Ba₂ZnAs₂(010) in Ibam, terminated by Ba over As, from the bulk band edges by hybrid DFT (HSE06) → conduction band minimum below the vacuum level 1.7 eV